Crystal  Symmetry  Case  Method  Result
LaAg3Al2  P6/mmm, #191  Si_Al defect, 1/12 substitution  HSE06  density of states within about 0.4 eV of the Fermi energy 0.461 states/eV per atom
CaPdNiP2  -  (100) film, ~8 Å thick  GGA-PBEsol  density of states within about 0.2 eV of the Fermi energy 0.417 states/eV per atom
Tl4InI5(010) surface  Immm, #71  3.4 Å slab  GGA-PBEsol  E_vac − E_CBM 2.7 eV
Co4ZnGa3(10-10) surface  R-3m, #166  5.8 Å slab  GGA-PBEsol  density of states within about 0.2 eV of the Fermi energy 1.069 states/eV per atom; spin polarization P close to the Fermi level -58.58 %; maximum site-projected spin moment 0.916 Bohr magnetons